Simulation summary

[r2SCAN+D3(BJ)] triclinic Hf2 S3 Se5 Zr2 (P1, no. 1), neutral sulfur-site vacancy (site 3 of 3), supercell size: 24 atoms: average outward breathing displacement of the defect's nearest neighbours = 0.084 Å, maximum host-atom displacement = 0.130 Å